DFT results

A neutral vacancy on the chlorine sublattice (VCl) in rorisite (CaFCl) [P4/nmm] (48-site supercell, all Δμ = 0 relative to the elemental phases) was studied in DFT (PBEsol), where its formation energy E_f equals 4.46 eV.